First-principles data

HISS predicts that the hydrogen interstitial neighboring silicon-site boron in beta-Si3N4 (total spin moment of 0 μB in the 0 charge state and 1 μB in the -1 charge state, with a metastable structure in the -1 charge state) (remark: it has rearranged away from the named sites; one charge is never the lowest (negative U); one vibration describes it poorly; such barriers missed their lab check, and real ones can be far lower) has a classical thermal barrier for electron capture from the 1D configuration-coordinate model, starting charge state 0 of 0.08 eV and a Marcus barrier for electron capture in charge state 0 of 0.06 eV.

DLPNO-CCSD(T)/CBS//B3LYP-D4 plus ωB97M-V/SMD solvation with no outer waters gives VO(OH)3 + C3H4O4 = VO(C3H2O4)(OH)(H2O)2 (aqueous) (ligand, in any protonation state: malonate) (remark: not checked against measurements, and ωB97M-V/SMD's mean absolute error on binding constants is 8.1 log units; a large T1 diagnostic) a log_10 K (25 °C) of -1.4.